Computed values

Compound & Symmetry & Case & Method & Result \\
\hline
SnSiO4 & Pc & +1% uniaxial strain along [010] & PBEsol & distance from Sn to its farthest first-shell neighbor 1.946 angstrom; mean strain normal to the load axis -0.166 % \\
ordered Mg$_{0.25}$Zn$_{0.75}$Sn$_{0.5}$Si$_{0.5}$N$_{2}$ & C2 & -1.2% uniaxial deformation along [100] & PBE & distance from Sn to its farthest first-shell neighbor 2.079 angstrom; mean strain normal to the load axis 0.334 % \\
ordered Sn$_{0.75}$Ge$_{0.25}$O$_{2}$ & C2/m & +3% (001) biaxial strain & PBEsol & distance from Sn to its farthest first-shell neighbor 2.118 angstrom; (001) out-of-plane strain -3.655 % \\
Si3Ge2Sn & Imm2 & - & r²SCAN & distance from Sn to its farthest first-shell neighbor 2.591 angstrom \\
intermetallic AgCuAu$_{2}$Sn$_{2}$ & Cmcm & +1.2% (001) biaxial strain & PBE & distance from Sn to its farthest first-shell neighbor 3.177 angstrom; (001) out-of-plane strain -1.403 % \\
hafnium tin oxide HfSnO$_{4}$ & Cmmm & +0.8% (100) biaxial strain & PBE & distance from Sn to its farthest first-shell neighbor 2.117 angstrom; (100) out-of-plane strain -0.336 % \\
tin germanide Sn$_{5}$Ge$_{7}$ & C2 & +1.5% (010) biaxial strain & r²SCAN & distance from Sn to its farthest first-shell neighbor 2.899 angstrom; (010) out-of-plane strain -0.937 % \\
tungsten tin selenide WSnSe$_{4}$ & Pmn2$_{1}$ & under 4 GPa & rev-vdW-DF2 & distance from Sn to its farthest first-shell neighbor 2.816 angstrom; volumetric change -8.631 % \\
SnGeSi10 & Cm & -1.2% biaxial strain in the (010) plane & PBE & distance from Sn to its farthest first-shell neighbor 2.557 angstrom; (010) out-of-plane strain 0.645 % \\
tin platinum sulfide SnPtS$_{4}$ & P2/m & +1% (100) biaxial strain & PBE+D3(BJ) & distance from Sn to its farthest first-shell neighbor 2.590 angstrom; (100) out-of-plane strain -1.534 % \\
intermetallic Cu$_{4}$In$_{3}$Sn & Pmm2 & -2.4% uniaxial deformation along [001] & r²SCAN & distance from Sn to its farthest first-shell neighbor 2.811 angstrom; mean strain normal to the load axis 1.017 % \\
intermetallic AgInCuSn & Pm & under 2 GPa & PBE & distance from Sn to its farthest first-shell neighbor 3.295 angstrom; volumetric change -3.172 % \\